Computed values

| Formula | Case | Method | Remark | ¹⁷O quadrupolar coupling constant C_Q [MHz] |
|---|---|---|---|---|
| amorphous InGaZnO₄ quenched at 3 K/ps | O atom (bonded to 2 In, 1 Ga and 1 Zn at 1.88 to 2.21 Å), defect-free, quenched sample 8 | LAK on r²SCAN geometries | such values missed their lab check; a learned potential made the glass; the sign means little, as η is near 1 | 1.70 |